Simulation summary

* interstitial H near the interface of SiO2 on Si0.75Ge0.25(110) strained to Si, 8.5 Å into the Si0.75Ge0.25 from interface 2, bonded to 2 Si at charge +1, bonded to 1 Si at charge -1: HSE06 (remark: one site in one model; a metastable level; this method missed its lab check; includes rebonding) optical (vertical) defect level for charge +1 → 0, referenced to the valence band edge of Si₀.₇₅Ge₀.₂₅ 0.91 eV, lattice relaxation energy following the vertical +1 → 0 transition 0.20 eV, mass-weighted distortion ΔQ (+1/0) 4.6 amu^½ Å
* a Ge vacancy near the interface of pseudomorphic Si0.75Ge0.25 on Si(001), 4.9 Å into the Si0.75Ge0.25 from interface 1, at a site bonded to 1 Ge + 3 Si: HSE06 (remark: one site in one model; this method missed its lab check; includes rebonding) optical (vertical) defect level for charge -1 → -2, referenced to the valence band edge of Si₀.₇₅Ge₀.₂₅ 0.98 eV, lattice relaxation energy following the vertical -1 → -2 transition 0.26 eV, optical (vertical) defect level for charge -2 → -1, referenced to the valence band edge of Si₀.₇₅Ge₀.₂₅ 0.44 eV, lattice relaxation energy following the vertical -2 → -1 transition 0.28 eV, mass-weighted distortion ΔQ (-1/-2) 6.9 amu^½ Å
* Si vacancy near the interface of HfO2/SiO2 on Si0.75Ge0.25(001) strained to Si, 1.7 Å into the Si0.75Ge0.25 from interface 1, the upper (001) face of Si0.75Ge0.25 against SiO2, at a site bonded to 1 Ge + 3 Si: HSE06 (remark: one site in one model; a metastable level; a nearby site is lower; a lower state of another sort isn't counted; includes a wider rearrangement of the stack; not converged with the cell's size; this method missed its lab check) optical (vertical) defect level for charge -1 → -2, referenced to the valence band edge of Si₀.₇₅Ge₀.₂₅ 1.04 eV, lattice relaxation energy following the vertical -1 → -2 transition 0.15 eV, optical (vertical) defect level for charge -2 → -1, referenced to the valence band edge of Si₀.₇₅Ge₀.₂₅ 0.71 eV, lattice relaxation energy following the vertical -2 → -1 transition 0.18 eV, mass-weighted distortion ΔQ (-1/-2) 2.3 amu^½ Å